Computed values

YMnCo in #109 by r2SCAN → crystal density 6.09 g/cm^3, E_coh per atom 3.96 eV/atom, D(E_F) 0.52 per eV per atom